{"compound": "AlN (P63mc) at a doping level of 3.0×10²¹ cm⁻³ (6.25% substitution of N by Te)", "system": "periodically repeated neutral dopants, lattice constants fixed at the undoped r2SCAN values, no SOC", "method": "LAK on r²SCAN geometries", "remark": "not checked against measurements; the structure may be peculiar to so small a cell", "calculated mean energy of the minority-spin Te p level in the gap above the valence band edge [eV]": 0.91, "calculated E_min − E_VBM of the minority-spin Te p in-gap band [eV]": 0.59, "calculated top of the spin-minority Te p states within the gap relative to the valence band maximum [eV]": 1.40, "filling fraction of the minority-spin Te p state in the bandgap [%]": 100, "Te weight of the minority-spin Te p gap level [%]": 47}